{"compound": "YIn2ScN4", "space_group": "Pm", "method": "MGGAC", "CBM effective mass [m_0]": 0.19}
{"compound": "Mg3ZnSn2O8", "space_group": "P-3m1", "method": "r²SCAN+rVV10", "CBM effective mass [m_0]": 0.32}
{"compound": "LuWN3", "space_group": "Pm", "method": "HSE06", "CBM effective mass [m_0]": 0.32}
{"compound": "SrCaSn2TeS3", "space_group": "Pm", "method": "r2SCAN", "remark": "doubtful", "CBM effective mass [m_0]": 0.66}
{"compound": "Al2TeSe", "space_group": "R3m", "method": "PBEsol+D3", "CBM effective mass [m_0]": 0.38}
{"compound": "AgAl2S3I", "space_group": "Cm", "method": "r²SCAN+SOC", "CBM effective mass [m_0]": 0.27}
{"compound": "BaCa3ZnTe5", "space_group": "Cm", "method": "HSE06", "CBM effective mass [m_0]": 0.89}
{"compound": "Zn2ZrO4", "space_group": "Imma", "method": "r²SCAN+D3(BJ)", "CBM effective mass [m_0]": 0.36}